AuCaSi<sub>3</sub>Y [Fmmm, no. 69] by r2SCAN meta-GGA (remark: metallic, and in good metals electrons carry most of the heat) => bulk-to-shear modulus ratio 1.55, v<sub>l</sub> 5.53 km s⁻¹, S-wave velocity V<sub>S</sub> 3.26 km s⁻¹, average elastic wave velocity v<sub>m</sub> 3.61 km s⁻¹, Debye characteristic temperature 394 K, κ<sub>ph</sub>,min 0.90 W/m-K
Cr<sub>2</sub>MoO<sub>8</sub> [Cm, no. 8] by r2SCAN+U+rVV10 => bulk-to-shear modulus ratio 1.86, v<sub>l</sub> 5.54 km s⁻¹, S-wave velocity V<sub>S</sub> 3.10 km s⁻¹, average elastic wave velocity v<sub>m</sub> 3.45 km s⁻¹, Debye characteristic temperature 435 K, κ<sub>ph</sub>,min 1.2 W/m-K
Cu<sub>3</sub>Mo<sub>4</sub>O<sub>12</sub> [R-3, no. 148] by r2SCAN+U => bulk-to-shear modulus ratio 2.24, v<sub>l</sub> 7.63 km s⁻¹, S-wave velocity V<sub>S</sub> 4.04 km s⁻¹, average elastic wave velocity v<sub>m</sub> 4.51 km s⁻¹, Debye characteristic temperature 604 K, κ<sub>ph</sub>,min 1.8 W/m-K
Al<sub>2</sub>O<sub>6</sub>Se [Pnnm, no. 58] by r2SCAN meta-GGA => bulk-to-shear modulus ratio 1.50, v<sub>l</sub> 8.65 km s⁻¹, S-wave velocity V<sub>S</sub> 5.14 km s⁻¹, average elastic wave velocity v<sub>m</sub> 5.69 km s⁻¹, Debye characteristic temperature 802 K, κ<sub>ph</sub>,min 2.4 W/m-K
BiNd<sub>2</sub> [I4/mmm, no. 139] by r2SCAN+rVV10 (remark: metallic, and in good metals electrons carry most of the heat) => bulk-to-shear modulus ratio 1.78, v<sub>l</sub> 3.43 km s⁻¹, S-wave velocity V<sub>S</sub> 1.94 km s⁻¹, average elastic wave velocity v<sub>m</sub> 2.16 km s⁻¹, Debye characteristic temperature 203 K, κ<sub>ph</sub>,min 0.41 W/m-K
CaLaGa4 [Immm] by r2SCAN meta-GGA (remark: metallic, and in good metals electrons carry most of the heat) => bulk-to-shear modulus ratio 1.30, v<sub>l</sub> 4.85 km s⁻¹, S-wave velocity V<sub>S</sub> 2.99 km s⁻¹, average elastic wave velocity v<sub>m</sub> 3.30 km s⁻¹, Debye characteristic temperature 343 K, κ<sub>ph</sub>,min 0.73 W/m-K
Ge<sub>2</sub>Ru<sub>3</sub>SiZr<sub>3</sub> [P-62m, no. 189] by r2SCAN meta-GGA (remark: metallic, and in good metals electrons carry most of the heat) => bulk-to-shear modulus ratio 1.90, v<sub>l</sub> 6.25 km s⁻¹, S-wave velocity V<sub>S</sub> 3.47 km s⁻¹, average elastic wave velocity v<sub>m</sub> 3.87 km s⁻¹, Debye characteristic temperature 454 K, κ<sub>ph</sub>,min 1.1 W/m-K
Hg<sub>4</sub>STe<sub>3</sub> [R3m, no. 160] by r2SCAN+rVV10 (remark: metallic, and in good metals electrons carry most of the heat) => bulk-to-shear modulus ratio 3.74, v<sub>l</sub> 2.82 km s⁻¹, S-wave velocity V<sub>S</sub> 1.25 km s⁻¹, average elastic wave velocity v<sub>m</sub> 1.41 km s⁻¹, Debye characteristic temperature 132 K, κ<sub>ph</sub>,min 0.29 W/m-K
La<sub>6</sub>Mg<sub>5</sub>Sb [Cmmm, no. 65] by r2SCAN meta-GGA (remark: metallic, and in good metals electrons carry most of the heat) => bulk-to-shear modulus ratio 1.87, v<sub>l</sub> 3.70 km s⁻¹, S-wave velocity V<sub>S</sub> 2.07 km s⁻¹, average elastic wave velocity v<sub>m</sub> 2.30 km s⁻¹, Debye characteristic temperature 218 K, κ<sub>ph</sub>,min 0.44 W/m-K
AlCu<sub>2</sub>GaS<sub>4</sub> [I-4, no. 82] by r2SCAN meta-GGA => bulk-to-shear modulus ratio 2.25, v<sub>l</sub> 5.92 km s⁻¹, S-wave velocity V<sub>S</sub> 3.13 km s⁻¹, average elastic wave velocity v<sub>m</sub> 3.50 km s⁻¹, Debye characteristic temperature 394 K, κ<sub>ph</sub>,min 0.97 W/m-K
Co<sub>3</sub>SnTi<sub>2</sub> [P-3m1, no. 164] by r2SCAN meta-GGA (remark: metallic, and in good metals electrons carry most of the heat) => bulk-to-shear modulus ratio 1.75, v<sub>l</sub> 6.14 km s⁻¹, S-wave velocity V<sub>S</sub> 3.49 km s⁻¹, average elastic wave velocity v<sub>m</sub> 3.88 km s⁻¹, Debye characteristic temperature 483 K, κ<sub>ph</sub>,min 1.3 W/m-K
PrSbO4 [No. 14] by r2SCAN meta-GGA => bulk-to-shear modulus ratio 1.70, v<sub>l</sub> 5.01 km s⁻¹, S-wave velocity V<sub>S</sub> 2.87 km s⁻¹, average elastic wave velocity v<sub>m</sub> 3.19 km s⁻¹, Debye characteristic temperature 391 K, κ<sub>ph</sub>,min 1.0 W/m-K